DFT results

GFN1-xTB (tight binding) predicts that GeC7 [P-43m] has a compression modulus of 383 GPa.
optB88-vdW gives In3P2As [I4/mmm] an average DOS within approximately ±0.4 eV of the Fermi level of 0.483 states/eV per atom.
DFT (PBEsol) gives PbSn3PdFe [C2] an average distance between Pb and its 15 nearest neighbours of 3.258 Å and an average distance between Sn and its 15 nearest neighbours of 3.252 Å.
HSE06@PBE gives the Pb2SSe (100) surface [P4/nmm] (t_film = 4.3 Å) an IP of 5.22 eV.
PBE0@PBE predicts that a neutral O vacancy defect (VO) (site 3 of 6) in Zn5MgO6 [Cm] (periodic cell with 36 atoms) has a computed largest Eg near the Fermi energy of 3.462 eV and a computed E_LUMO − E_HOMO of 3.462 eV.
DFT (PBEsol) predicts that NbBiNa2O6 [R3] has a cell length a of 5.588 Å and a lattice constant c of 13.85 Å.
DFT (PBEsol) predicts that the (11-20) surface of AlVC2 [R3m] (4.9 Å film) has an electron affinity of 4.03 eV.
DFT-LDA predicts that the (001) facet of low cristobalite (silicon dioxide) (t_film = 8.6 Å) has an IP of 8.15 eV. When SiO2 (amorphous) is measured, the ionisation energy is 9.4 eV.
DFT (PBEsol) gives substitutional zinc on the boron site in β-CaB$_{2}$H$_{8}$ [P4$_{2}$/m, tetragonal] (with 12.5% zinc) a mean distance between the dopant and its 4 nearest neighbours of 1.592 Å and a volume change per atom of 6.008 %.
DFT (PBEsol) gives MoVB4 [Pmmm] an average DOS within approximately ±0.4 eV of the Fermi level of 0.446 states/eV per atom.
MACE-MPA-0+D3(BJ) (machine-learned potential) predicts that Mg3SSe2 [P3m1] has a mean atomic volume of 24.9 Å³/atom.
r2SCAN+D3(BJ) gives vanadium substituting for Ta in WTaS3Te [P3m1] (1-in-4 replacement) an energy of substitution of 0.66 eV.